Computed values

SiH3CH3 adsorbed on Si-terminated MnP-type RhSi(011) (axes b < a < c) | rev-vdW-DF2 | shortest bond from adsorbate Si to surface Rh: 2.58 Å | shortest bond from adsorbate H to surface Rh: 1.69 Å | C-H bond length within the adsorbate: 1.10 Å | C-Si bond length within the adsorbate: 1.88 Å | longest Si-H bond length within the adsorbate: 1.69 Å
SiH3(NEt2) adsorbed on bare Rh(111), coverage 1.01 per nm², reacted: split into SiC4H10N (on Rh) and 3 × H (on Rh), 3 Si-H bonds opened | rev-vdW-DF2 | shortest bond from adsorbate Si to surface Rh: 2.29 Å